Calculated properties

| formula | case | theory | remark | result |
|---|---|---|---|---|
| α-cristobalite SiO2(101) with 4.9 single silanols per nm² | Cl atom (in Cl2H2MoNO; bonded to Mo; accepting an H bond from O; one of 2 alike) of the adsorbed product of the step O-MoOCl3* + NH3 → O-MoOCl2(NH2)* + HCl (earlier: MoOCl4 binds at O-H and loses Cl as HCl), coverage 0.61 per nm² | HSE06 ΔSCF on r2SCAN+rVV10 geometries | its lab check passed, but had no case like this; the product may have lower forms | Cl 2p3/2 core ionization energy (relative to the vacuum level of the surface with no adsorbate, calibrated using one experimental peak) 204.42 eV |
| aqueous reaction CH3COOH + In(OH)2(PH2)(H2O) → In(OH)2(OC(O)(CH3))(H2O) + PH3 | undissociated molecules at 1 mol/L in pure water, no explicit solvent | ωB97M-V/SMD//B3LYP-D4 | checked against only a few measurements | G(products) − G(reactants) at 25 °C 0.5 kJ mol⁻¹; electronic reaction energy -1.4 kJ mol⁻¹ |